Q: What does r²SCAN give for Ni2Rh7Ir2 (P-1)?
A: The average volume per atom is 13.3 Å3/atom.